DFT results

PaZrCo (space group P4/mbm), (001)-oriented surface, no spin by r2SCAN → surface energy 1.84 J m-2
ThCr2Si2-type ScCo2Si2, (103)-oriented surface, no spin by r2SCAN → surface energy 2.06 J m-2